- bare monoclinic HfO2(-111), surface Hf atom (bonded to 6 O, and to Cl of the adsorbate; 1.3 Å below the adsorbate-free surface's top heavy atom; one of 3 alike) beside the adsorbed product of the step SiCl4 → SiCl3* + Cl*, coverage 0.76 per nm²: PBEsol ΔSCF on r2SCAN+rVV10 geometries (remark: its lab check passed, but had no case like this; its calibration, in a metal, may not carry over; the product may have lower forms; less sure for a transition metal in a compound) Hf 4f7/2 core ionization energy (relative to the vacuum level of the surface with no adsorbate, calibrated using one experimental peak) 21.31 eV